Computed values

At the DFT (LDA) level, a nanosheet of TeAsCl (P3m1, trigonal) (2 layers thick) shows an effective mass of electrons of 0.20 m_e.

At the TM level, a Rh₂Pt(0001) slab (P3̄m1, trigonal) (19.9 Å thick) shows an E_vac − E_F of 5.30 eV.

At the DFT-PBEsol level, a V₃PO₇(112̄0) slab (R3m, rhombohedral) (12.0 Å thick) shows an ionization energy of 4.14 eV.

At the DFT (r2SCAN) level, a Sn dopant on a Sb site (SnSb) in Ba₂Au₄Ga₃Sb (P4̄m2, tetragonal) (sublattice concentration 1/4) shows a unit cell dimension a of 4.778 angstrom, a unit-cell edge length c of 10.44 angstrom, a ⟨d⟩ from the doped site to its 4 NNs of 2.772 angstrom and a change in cell volume per atom of -0.220 %.

According to hybrid DFT (HSE06), Zr₅Fe₄Rh (P4/mmm, tetragonal) has a calculated E_g of 0.00 eV.

At the r²SCAN+SOC level, BaRhIrSn₂ (F222, orthorhombic) shows a density of states within about 0.4 eV of the Fermi energy of 0.428 states/eV per atom.

At the SCAN+rVV10 level, TiPdTe4 (P-3m1) shows a density of states within about 0.4 eV of the Fermi energy of 0.582 states/eV per atom.

At the DFT-PBEsol level, a neutral Tl vacancy (VTl) in LiTl₂TiCl₆ (R3̄, rhombohedral) (periodic cell with 40 atoms) shows a density of states within about 0.4 eV of the Fermi energy of 0.413 states/eV per atom, a degree of spin polarisation around E_F of 90.26 %, a total magnetization of the cell of 3 μ_B and a largest local magnetic moment (spin contribution) of 0.642 μ_B.